## CuAgSn₈ (C222, no. 21)
revTPSS results
remark: doubtful: it includes the strain energy of another functional's geometry
mixing enthalpy with respect to Ccce AgSn₄ and Ccce CuSn₄: 0.001 meV atom⁻¹